optPBE-vdW run on ZnHgCd2Se4 (Amm2, No. 38), Sb_Cd center, 1 of 8 replaced (remark: doubtful: it includes the strain energy of another functional's geometry) finished: substitution energy E_sub = 1.89 eV
DFT-HSE06 run on NaCl-type barium oxide, H_O center, 1 of 16 replaced (remark: doubtful: it includes the strain energy of another functional's geometry) finished: substitution energy E_sub = 4.82 eV
PET-OMat-S+D3(BJ) (machine-learned potential) run on rock-salt cadmium sulphide (Fm-3m, No. 225), Ca_Cd center, 1 of 16 replaced finished: substitution energy E_sub = -3.30 eV
DFT-PBEsol run on Al4CoRu3 (P4/mmm, No. 123), Fe_Co center, 1 of 4 replaced finished: substitution energy E_sub = 0.52 eV
DFT-r2SCAN run on InZnAuSc (F-43m, No. 216), Ga_Zn center, 1 of 8 replaced finished: substitution energy E_sub = 0.23 eV
SevenNet-l3i5+D3(BJ) (machine-learned potential) run on Rb2PdSe2 (Immm), Ba substituting for Rb, 1 in 16 finished: substitution energy E_sub = -1.59 eV
DFT-HSE06 run on K4HClBr2 (P2/m, No. 10), O_Cl center, 1 of 4 replaced (remark: doubtful) finished: substitution energy E_sub = 2.90 eV
DFT-HSE06 run on Cu2HgSiSeTe3 (Cm), Cd substituting for Hg, 1 in 4 finished: substitution energy E_sub = -0.64 eV